Formula; System; Method; Remark; Nearest-neighbour distance of the H atom (H–Hf), q = -1 [Å]; IAO partial charge on H (charge state -1) [e]
H interstitial near the amorphous HfO2/monolayer WSe2 interface; at a depth of 0.3 Å inside the single-layer WSe2 measured from interface 1, with 1 O bond(s) in the +1 charge state and 1 Hf bond(s) in the -1 charge state; HSE06+D3(BJ); one site in one model; 1.875; -0.35